bare GaSb(110) surface, reaction Ga(C2H5)3(g) → Ga(C2H5)2* + C2H5* (dissociative adsorption; Ga(C2H5)2 goes to the Sb atom and C2H5 to the Ga atom) at two bonded surface atoms (bare Ga and bare Sb), periodic surface cell, 1.58 nm² / r²SCAN+rVV10 / Bader partial charge of the reacting antimony atom at the transition state -0.50 e / Bader partial charge of the reacting carbon atom at the transition state -0.45 e